gas-phase reaction SiCl3(NHtBu) → SiCl3 + NHtBu by PBE0-D3(BJ) (remark: not checked against measurements) → bond dissociation enthalpy (BDE) at 298 K 416.2 kJ mol⁻¹, reaction entropy at a temperature of 298 K and a pressure of 1 bar 194 J/(mol K)
clean W(110), reaction Mo(NMe2)4 → Mo(NMe2)3* + NMe2* (Mo(NMe2)4 = tetrakis(dimethylamido)molybdenum) at a full inhibitor layer of acetylacetone (enol) (bound by Hacac → C5H7O2* + ½ H2; 2.7 per nm²), less one molecule per cell,, 1.48 nm² surface unit cell, gas-phase pressure of 10 Pa by transition-state theory on r2SCAN+rVV10 (remark: not checked against measurements; from a constrained structure, not a true saddle; the product can fall back, so it assumes a further step that takes 1 s; the top may be a constrained point on the way into the layer; with estimated vibrations) → log10 of the net rate per site in s⁻¹ at 150 °C, ignoring competing reactions -13.3, log10 of the net rate per site in s⁻¹ at 250 °C, ignoring competing reactions -14.2, log10 of the net rate per site in s⁻¹ at 350 °C, ignoring competing reactions -14.8
free-standing α-Ga2O3(01-12) thin film (corundum, R-3c, 8 cation layers), bare slab, Miller indices for a 5.0 × 5.0 × 13.4 Å cell by one-shot HSE06 on r2SCAN+rVV10 orbitals and geometries (remark: not checked against measurements; the k-mesh can miss a band edge) → electron affinity from the bulk CBM, averaged over both surfaces 3.50 eV
m-HfO2, point defect N(i), spin state with total moment 0 μB for defect charge -1 and 1 μB for defect charge -2 by HISS (remark: one charge is never the lowest (negative U); this method missed its lab check) → trap level E_t − E_v (2-/-) 5.10 eV, trap depth E_c − E_t (2-/-) 1.48 eV
(11-20) slab in vacuum with 10 cation layers cleaved from bulk wurtzite ZnO (space group P6_3mc), 1 O replaced by NH on each surface per 29 Å² cell by r2SCAN+rVV10 (remark: not checked against measurements) → surface energy per unit area (mean of both faces, relative to the crystal and free NH3 and H2O at 0 K) 1.54 J/m2, energy relative to the bulk wurtzite (P63mc) phase and free NH3 and H2O at 0 K 279.4 meV per cation, E(products) − E(reactants) per O replaced by NH when the bare slab reacts with NH3 and liberates H2O 0.343 eV
amorphous In-Zn oxide (In:Zn = 1:3), O atom (neighbours Zn at 1.93 Å (which has 4 O), Zn at 1.98 Å (4 O), Zn at 2.05 Å (5 O), In at 2.09 Å (6 O)), defect-free, quenched sample 1 by r2SCAN ΔSCF (remark: not checked against measurements; a learned potential made the glass) → ΔBE(O 1s) relative to the O mean in the defect-free film 0.07 eV
amorphous InGaZnO4 of low density (5.24 g/cm³), O atom (bonded to 1 In, 1 Ga and 1 Zn; 3.04 Å from the defect) at interstitial H (charge -1; as H on metal; nearest metals In at 1.8 Å, In at 2.9 Å, Zn at 3.3 Å, In at 3.4 Å and Zn at 3.5 Å) by r2SCAN meta-GGA (remark: not checked against measurements; a learned potential made the glass; usually not the lowest form at this charge; without the cell's charged background, about 0.2 eV higher per unit of positive charge; with the core hole its sign may differ) → O 1s binding energy shift in the initial-state approximation, relative to the O mean in the pristine film -0.47 eV, O 1s binding energy shift without final-state effects, relative to the same atom in the absence of the defect -0.23 eV
θ-Al2O3 (C2/m), (v(O)–N(O)) defect complex, ground-state configuration in each charge state by DD-r2SCAN (remark: its two charges lie on unlike sites or axes; not checked against measurements) → trap level E_t − E_v (-/+) 5.19 eV, dε(+1/-1)/dP, referenced to the VBM -5 meV/GPa, rate of change with pressure of E_C − E_T for the (+1/-1) level 50 meV/GPa
gas-phase dissociation PCl2(SMe)⁻ → PCl(SMe) + Cl⁻ by ωB97M-V//ωB97X-D3(BJ) (remark: not checked against measurements) → D(0 K) 0.89 eV
adsorbed TaCl5 + adsorbed Al → adsorbed TaCl4 + adsorbed AlCl on Al-terminated Al3Ta(110) by r2SCAN+rVV10//rev-vdW-DF2 (remark: this method puts whole depositions too far uphill; the program warned about an electronic state) → Δ_rE for separately adsorbed species -0.64 eV
gaseous [LiEt]2 by PBE0-D3(BJ) → molecular dipole moment 0.02 D, orbital energy of the HOMO -4.98 eV, calculated ΔE_HOMO-LUMO 4.63 eV, zero-point vibrational energy 335.3 kJ mol⁻¹, standard molar entropy at 298 K 382 J/(mol K), wavenumber of the strongest IR-active mode in the harmonic approximation 3030 cm⁻¹
FeSi-type RuSi (P2_13), point defect Se(Si) by r2SCAN with HSE06 band edges (remark: a further charge may be stable; this method missed its lab check) → maximum stable charge state, q_max 2 e, lowest charge state that is stable 0.00 e
zinc blende AlP, point defect Ge(Al), charge state +1 by r2SCAN meta-GGA → onsite force constant Φ_ii of the germanium atom along any direction 13.2 eV/Å²
chlorine substituting for oxygen in amorphous gallium zinc oxide with Ga:Zn = 1:5, fourfold O site in the pristine host, with Ga at 1.84 Å and Zn at 1.96, 2.06 and 2.15 Å by r2SCAN meta-GGA (remark: a learned potential made the glass; not checked against measurements; one site in one model; the ion has left its site, so it's more like an interstitial near a neutral vacancy) → trap depth E_c − E_t (-/+) -0.21 eV
the reaction CHCHCH* → C2H2* + CH* on Ni(111) by harmonic transition-state theory on r2SCAN+rVV10//rev-vdW-DF2 (remark: the same calculation in rev-vdW-DF2 missed its lab check on barriers; the saddle has no imaginary mode on a rigid slab; the barrier may be too low, as DFT didn't follow the whole path) → base-10 logarithm of the forward reaction rate constant in s⁻¹ at 200 °C 4.7, base-10 logarithm of the forward reaction rate constant in s⁻¹ at 300 °C 6.1, base-10 logarithm of the forward reaction rate constant in s⁻¹ at 400 °C 7.1, log10 of the reverse reaction rate per site in s⁻¹ at unit coverages and 300 °C 4.3
amorphous MoO3 with 4.1 OH/nm² (model of the native oxide on Mo), reaction O-H* + HfCp2Cl2 → O-Hf(C5H5)Cl2* + CpH (HfCp2Cl2 = dichlorobis(cyclopentadienyl)hafnium), 1.46 nm² surface unit cell, gas-phase pressure of 10 Pa by transition-state theory on optB88-vdW//r2SCAN+rVV10 (remark: r2SCAN+rVV10 missed its lab check on sticking probabilities; an upper limit; from a constrained structure, not a true saddle; one patch of a glass that a learned potential made; with estimated vibrations) → log k (base 10, k in s⁻¹) for the surface reaction from the adsorbed state at 250 °C 3.4